DFT results

Within harmonic transition-state theory on rev-vdW-DF2, the reaction Co(tmeda)Cl2* + Si* → Co(tmeda)Cl* + SiCl* on Co/Si-terminated CoSi(100) (tmeda: tetramethylethylenediamine) (remark: this method missed its lab check on barriers) is found to have a log10 of the forward rate constant in s⁻¹ (200 °C, per site at unit coverages) of 8.8, a log10 of the forward rate constant in s⁻¹ (300 °C, per site at unit coverages) of 9.5, a log10 of the forward rate constant in s⁻¹ (400 °C, per site at unit coverages) of 10.0 and a log10 of the backward rate constant in s⁻¹ (300 °C, per site at unit coverages) of 10.9.
Within DFT-PBEsol, (Sc, Nb) co-doped monoclinic HfO$_{2}$ (P21/c) with 3.12% Sc and 3.12% Nb on the cation sites (relaxed lattice parameters and positions (zero stress), one Hf$_{30}$ScNbO$_{64}$ SQS, no configurational averaging) is found to have a mean static permittivity (at fixed strain) of 18.7, a lowest principal static permittivity (at fixed strain) of 15.2, a middle principal static permittivity (at fixed strain) of 19.3 and a highest principal static permittivity (at fixed strain) of 21.5.
Within DFT (r2SCAN), Al-terminated θ-CuAl2(110) with 8.0 H atoms per nm², deposited at random and annealed (mean of 2 samples, cut with its top layer 1.35 Å above the next (Al) layer, termination variant 1, 163 Å² surface cell) is found to have a mean Al-H bond length between added atoms and the substrate of 1.75 Å.
Within vdW-DF2, AsEt3 adsorbed on bare Cu(111) (adsorbed without dissociation, 0.67/nm²) is found to have a shortest bond from adsorbate As to surface Cu of 2.55 Å.
an antiparallel bilayer of ZrSe2 with its upper layer shifted 5/12 of the cell's long diagonal from AbC CbA stacking (under a vertical pressure of 2 GPa, sites lettered from the bottom, anions in capitals, AbC AcB is at 1/3) was studied in r2SCAN+rVV10 (remark: not checked against measurements), where its energy (enthalpy) relative to AbC AcB stacking equals 14.15 meV per unit cell, its interlayer spacing between the facing atomic planes equals 2.964 Å and its electrostatic potential step (vacuum above minus below) equals 54.9 mV.
Ordered Zn-for-Al substitution (1 per 8 Al sites) in aluminum nitride (P6$_{3}$mc, no. 186) (wurtzite, charge-neutral Al$_{7}$ZnN$_{8}$ supercell, space group P3m1, (10$\bar{1}$0)[$\bar{1}$2$\bar{1}$0] shear, other stress components relaxed) was studied in DFT (r2SCAN), where its true shear stress (at 1.4% shear strain) equals 1.30 GPa, its true shear stress (at 3.5% shear strain) equals 3.23 GPa, its true shear stress (at 7% shear strain) equals 6.63 GPa, its true shear stress (at 10.5% shear strain) equals 10.0 GPa, its true shear stress (at 14% shear strain) equals 13.0 GPa and its true shear stress (at 17.5% shear strain) equals 15.3 GPa.
Within DFT (r2SCAN), SnO2 (P42/mnm) with Ti on 4.17% of the Sn sites (1.1×10²¹ cm⁻³) (periodic array of neutral dopants, at the undoped r2SCAN lattice, no spin-orbit coupling) (remark: the same calculation in HSE06 missed its lab check) is found to have a calculated change in the band gap on doping (between the host-like band edges) of 0.110 eV.
Within r2SCAN-D4//ωB97X-D3(BJ), the gas-phase dissociative ionization e⁻ + AcOMe → CH3CO⁺ + OCH3 + 2 e⁻ (parent molecule: methyl acetate) is found to have a thermochemical threshold energy at 0 K of 11.08 eV.
O interstitial in 1:2:1 (In:Ga:Zn) amorphous In-Ga-Zn oxide (at a site where it rests at charge 0 as a peroxide ion, with O bonded to Ga at 1.91 Å, Zn at 1.94 Å, and O bonded to Ga at 1.87 Å) was studied in hybrid DFT (HSE06) (remark: a learned potential made the glass; not checked against measurements, and a related check on crystals missed; one site in one model), where its transition level above valence band (0/-2) equals 1.66 eV.
The reaction O-[C4H12NSi]* + HfI4 → O-HfI3* + [C4H12NSi]I at a full inhibitor layer of bis(dimethylamino)dimethylsilane (bound by SiMe2(NMe2)2 + H* → SiC4H12N* + C2H7N; 1.7 per nm²) on amorphous HfO2 with 6.7 OH per nm² (1.19 nm² cell, gas at 10 Pa) was studied in transition-state theory on rev-vdW-DF2//r2SCAN+rVV10 (remark: not checked against measurements; an unconfirmed saddle; one patch of a glass that a learned potential made; with estimated vibrations), where its log10 of the rate constant of the reaction from the adsorbed state in s⁻¹ (250 °C) equals -6.2.
a Si vacancy near the interface of SiO2 on the polar faces of 4H-SiC (model 4) (3.8 Å into the 4H-SiC from interface 2, the C face, (000-1), of 4H-SiC against SiO2, at a site bonded to 4 C) was studied in hybrid DFT (HSE06) (remark: one site in one model; this method missed its lab check), where its transition level above valence band of 4H-SiC (-1/-2) equals 2.34 eV, its transition level below conduction band of 4H-SiC (-1/-2) equals 0.79 eV, its transition level above valence band of amorphous SiO2 (-1/-2) equals 4.86 eV, its transition level below conduction band of amorphous SiO2 (-1/-2) equals 2.62 eV, its transition level above valence band of 4H-SiC (-2/-3) equals 2.79 eV and its transition level below conduction band of 4H-SiC (-2/-3) equals 0.35 eV.
Hf$_{0.5}$Zr$_{0.5}$O$_{2}$ in space group Pca2₁ (No. 29) (ε$_{biax}$ = -2%, (011) film, one Hf$_{16}$Zr$_{16}$O$_{64}$ SQS, monodomain, axes: 1 long, 3 along P (P = 0 in fluorite)) was studied in r2SCAN+rVV10 (remark: not checked against measurements), where its elastic constant C11 equals 452 GPa, its elastic constant C22 equals 436 GPa, its elastic constant C33 equals 406 GPa, its elastic constant C23 equals 146 GPa, its elastic constant C13 equals 142 GPa and its elastic constant C12 equals 186 GPa.
Ba-doped SrTiO$_{3}$ perovskite (3 Ba replacing Sr per 4 f.u.) (lowest arrangement found, (001) film clamped to the lattice of SrRuO3, space group P4mm, pseudocubic axes a ≤ b, single domain at 0 K and fixed strain) was studied in r2SCAN+rVV10 with PBEsol's Born charges and ε∞ (remark: this method missed its lab check; for one orientation of the dopants; the cell is polar, so this may be a frozen ferroelectric's response; r2SCAN+rVV10 missed a lab check of how strain shifts anatase's soft mode; omits the quantum motion that keeps real SrTiO3 non-polar), where its polarization induced by 1 MV/cm (normal to the film, in the softer sense) equals 2.30 μC/cm² and its energy density stored at 1 MV/cm (normal to the film, in the softer sense) equals 1.20 J/cm³.
gaseous CdF (name: cadmium monofluoride) was studied in ωB97X-D3(BJ), where its Hirshfeld charge on the Cd atom equals 0.44 e, its Hirshfeld charge on the F atom equals -0.44 e, its Hirshfeld spin population on the Cd atom equals 0.88 and its Hirshfeld spin population on the F atom equals 0.12.
the reaction Mo((CH3)3CN)2* → Mo(CH3C(CH2)(CH3)N)((CH3)3CN)* + H* on Mo(321) was studied in rev-vdW-DF2 (remark: this method puts whole depositions too far uphill), where its reaction energy (each species adsorbed separately) equals -1.01 eV.
Within RPBE//r2SCAN+rVV10, the reaction SiH3* → SiH* + H2(g) (elimination from an adsorbed fragment; the group's H leaves with one of its own H atoms) at two bonded surface atoms (Ge-SiH3 and Ge-H) on otherwise H-covered Ge(110) (1.36 nm² cell) (remark: not checked against measurements) is found to have a reaction energy (to the separated products) of 1.54 eV, a reaction energy (to the adsorbed products, before desorption) of 1.58 eV and a desorption energy of the gaseous product of -0.04 eV.
Zr-substituted brookite TiO$_{2}$ (1 Zr replacing Ti per 8 formula units) (sp. gr. P1, zero external stress) was studied in r2SCAN+rVV10 (remark: not checked against measurements; the brookite cell's phonons weren't tested), where its mean bond length of Ti equals 1.945 Å, its effective coordination number of Ti equals 5.7, its mean bond length of Zr equals 2.072 Å and its effective coordination number of Zr equals 5.9.
wurtzite AlN with Li on 8.33% of the cation sites and Si on 16.7% of the cation sites (stress-free, one quasi-random Al36Si8Li4N48 cell, single domain) was studied in DFT (r2SCAN) (remark: not checked against measurements), where its piezoelectric constant e33 equals 1.33 C/m², its piezoelectric constant e31 equals -0.49 C/m², its piezoelectric constant e15 equals -0.27 C/m² and its piezoelectric constant e31,f of a clamped film equals -0.84 C/m².
the electron-attachment-induced cleavage of vapor-phase InH$_{3}$(AsH$_{3}$) into neutral InH$_{2}$(AsH$_{3}$) and the atomic hydrogen anion was studied in B2GP-PLYP-D3(BJ)//ωB97X-D3(BJ) (remark: not checked against measurements), where its thermochemical threshold energy at 0 K equals 2.51 eV.
An O atom (bonded to 1 Ga and 2 Zn; 2.82 Å from the defect) at an O vacancy holding two H (charge 0; as two H on metals; the missing O was bonded to 1 Ga and 2 Zn; nearest metals Zn at 1.7 Å, Ga at 2.2 Å, Zn at 2.6 Å, Zn at 3.3 Å and Ga at 3.7 Å) in amorphous InGaZnO4 of low density (5.53 g/cm³) was studied in DFT (r2SCAN) (remark: not checked against measurements; a learned potential made the glass; includes a lasting rearrangement of the glass; with the core hole its sign may differ), where its initial-state O 1s binding-energy shift (relative to its element's mean in the defect-free film) equals -0.22 eV and its initial-state O 1s binding-energy shift (relative to the same atom without the defect) equals -0.57 eV.
Within PW6B95-D3(BJ)//ωB97X-D3(BJ), the gas-phase reaction MoF6 + cyclo[CH2SiH2CH2SiH2] → Mo(CH2SiH2CH2SiH2F)F5 (second reactant: a molecular model of a carbosilane ring of two Si; surface modeled: a low-k organosilicate) (remark: not checked against measurements) is found to have an activation enthalpy at 298 K (from separated reactants, singlet path) of 110.3 kJ/mol.
Within PBEsol ΔSCF on HSE06 geometries, an O atom (bonded to 3 Al at 1.77 to 1.91 Å; 2.4 Å from the defect's centre; 2.8 Å into the amorphous Al2O3 from the interface at the Ga face (0001) of GaN) at an O vacancy (charge 0; 0.8 Å into the amorphous Al2O3 from the interface at the Ga face (0001) of GaN) in a stack of Al$_{2}$O$_{3}$/GaN(0001) stack (remark: atoms' shifts narrowly missed their lab check; one small model of the interface; the glass has partly ordered) is found to have a core-level O 1s binding-energy shift (relative to the same atom without the defect) of 0.10 eV, an initial-state part of the O 1s shift (relative to the same atom without the defect) of 0.33 eV and a final-state (screening) part of the O 1s shift (relative to the same atom without the defect) of -0.23 eV.
Within DFT-PBEsol, Cd-doped Σ7 (321)[$\bar{1}$11] symmetric tilt grain boundary in fcc Al (one impurity atom per 1.19 nm²) (remark: only its sign in r2SCAN was checked against measurements) is found to have a Rice-Wang change in the work of separation per solute atom (negative if embrittling) (solute left where the cleavage finds it) of -0.16 eV.
Within RPBE//r2SCAN+rVV10, the reaction 1/2 H2(g) → H(surface) on H-covered Ni(100) at a coverage of 4.2 H atoms/nm², starting from the clean surface (cell area 0.96 nm²) (remark: r2SCAN+rVV10 missed its lab check; a rebuilt layer, which a real surface needn't reach; its electronic state is in doubt) is found to have a mean reaction energy (from zero up to this coverage) of -0.44 eV and a mean reaction energy (from 1.0 per nm² up to this coverage) of -0.47 eV.
A Zn atom (neighbours O at 1.89, 1.91 and 1.92 Å; H at 1.83 Å; nearest metal Zn at 2.69 Å; 1.83 Å from the defect) at interstitial H (charge 0; as H on metal; nearest metals Zn at 1.8 Å, Zn at 1.8 Å, Zn at 2.6 Å, Zn at 2.7 Å and Zn at 3.1 Å) in amorphous Ga-Zn oxide (Ga:Zn = 1:5) was studied in HSE06 on r2SCAN geometries (remark: a learned potential made the glass; the structure isn't a minimum in HSE06; the isotropic part lacks core polarization; this form is never the stable one in HSE06), where its isotropic ⁶⁷Zn hyperfine coupling equals -43.0 MHz, its principal ⁶⁷Zn hyperfine value (smallest in size) equals -28.3 MHz, its principal ⁶⁷Zn hyperfine value (middle in size) equals -48.2 MHz and its principal ⁶⁷Zn hyperfine value (largest in size) equals -52.6 MHz.
SiH(NMe2)3 adsorbed on a free sheet of graphene (adsorbed without dissociation, 0.77/nm²) was studied in rev-vdW-DF2//r2SCAN+rVV10 (remark: not checked against measurements), where its adsorption energy (negative if bound) equals -0.54 eV.
Within r2SCAN with spin–orbit coupling + Boltzmann transport, YAu$_{2}$Si$_{2}$ (I4/mmm, no. 139) (remark: the same calculation in r2SCAN missed its lab check) is found to have a phonon-limited resistivity at 373 K (along a) of 26.7 μΩ cm, a phonon-limited resistivity at 373 K (along c) of 25.2 μΩ cm and a phonon-limited resistivity at 373 K (averaged over directions) of 26.2 μΩ cm.
Al vacancy in Zr4Al3 (P6/mmm) was studied in PBEsol + dilute-defect thermodynamics with r2SCAN vibrations (remark: the same calculation in r2SCAN missed its lab check on diffusion in compounds), where its log10 of the equilibrium concentration per lattice site at 400 °C (stoichiometric crystal) equals -15.2, its log10 of the equilibrium concentration per lattice site at 400 °C (0.2 at.% excess Al) equals -19.1 and its log10 of the equilibrium concentration per lattice site at 400 °C (0.2 at.% excess Zr) equals -11.2.
B on Si's site next to O on N's site in β-Si3N4 (P63/m) (in its lowest form at each charge) was studied in DD-r2SCAN (remark: the pair may not be bound; not checked against measurements), where its relaxation volume (charge -2, Fermi level at the valence band top) equals -4.8 Å³, its relaxation volume (charge -2, Fermi level at the conduction band bottom) equals -9.3 Å³, its slope of the formation energy with tensile biaxial strain in the (001) plane (charge -2, Fermi level at the valence band top) equals 310 meV/%, its slope of the formation energy with tensile strain under uniaxial stress along [100] (charge -2, Fermi level at the valence band top, minimum over orientations) equals 68 meV/% and its slope of the formation energy with tensile strain under uniaxial stress along [100] (charge -2, Fermi level at the valence band top, maximum over orientations) equals 122 meV/%.
Within r2SCAN+rVV10, a 2-atom Cu cluster on bare bixbyite In2O3(111) (lowest-energy isomer identified, without surface reaction) (remark: this method missed its lab check; rests on an intact structure that is metastable against reacting with the surface) is found to have a binding energy per atom against isolated adatoms (positive if bound) of -0.13 eV, an energy to detach one atom as an isolated adatom of -0.27 eV, an energy per atom relative to the bulk metal of 1.41 eV and a binding energy per atom against free atoms (positive if bound) of 2.72 eV.
the gas-phase dissociation Bi(NMe2)⁻ → Bi + NMe2⁻ was studied in ωB97M-V//ωB97X-D3(BJ) (remark: not checked against measurements), where its dissociation energy at 0 K equals 2.22 eV.
a neutral In atom interacting with a neutral Re atom in vacuum (lowest electronic state found, head-on collision, vs. center-of-mass energy) was studied in scalar-relativistic Hartree-Fock (remark: not checked against measurements), where its distance of closest approach (at 300 eV) equals 0.987 Å, its distance of closest approach (at 1000 eV) equals 0.742 Å and its distance of closest approach (at 3000 eV) equals 0.546 Å.